ZnCd3Hg2O6 [Cm] | DFT (LDA) (remark: doubtful: it includes the strain energy of another functional's geometry) | ΔE_mix vs. R-3m Cd2HgO3 and R-3m Zn2HgO3: 19.56 meV per atom
ZnCdHgO3 [C2/m] | MACE-MPA-0 (machine-learned potential) (remark: doubtful: the cell and its end members may not have kept one structure) | ΔE_mix vs. R-3m Cd2HgO3 and R-3m Zn2HgO3: 27.57 meV per atom